First-principles data

formula & symmetry & system & method & remark & highest Γ-point phonon frequency [cm^-1] \\
\hline
SrRh2GeP & I4mm & - & PBEsol & without LO-TO splitting & 323 \\
Ta-V-Cu-Zn compound TaVCu6Zn4 & I4/mmm & under 5 GPa pressure & r²SCAN & without LO-TO splitting & 295 \\
Ni-Ag-Sn compound NiAg2Sn2 & P-6m2 & lattice fixed to that of NiCu2Sn2 & r²SCAN & without LO-TO splitting & 305 \\
Ti-Nb-Cu compound Ti4NbCu3 & P4/mmm & - & PBEsol & without LO-TO splitting & 260 \\
ordered In0.5Al0.5P0.25Sb0.75 & R3m & (0001) biaxial strain, ε = -3% & r²SCAN & without LO-TO splitting & 417 \\
Ni-Cu-Sn compound NiCuSn4 & P4/mmm & +1.2% shear, axes [110] and [001] & r²SCAN & without LO-TO splitting & 170 \\
δ-AuSn & - & - & PBEsol & without LO-TO splitting & 163 \\
potassium lithium cadmium oxide KLiCdO2 & P3m1 & - & MACE-MPA-0 (machine-learned potential) & without LO-TO splitting & 474 \\